Simulation summary

Q: What does hybrid DFT (HSE06) give for the Ge_Si defect in V4SiSb2 (space group C2/c, no. 15) (1 of 4 replaced)?
A: The electronic DOS in a window of about ±0.4 eV centered on the Fermi energy is 0.561 states/eV per atom.